HfNbO₄ (space group P-4m2, No. 115), +3.6% strain along [001], no Poisson relaxation by PET-OMAD-S (machine-learned potential) → energy relative to the unstrained cell 11.25 meV/atom, uniaxial stress, positive in tension 8.786 GPa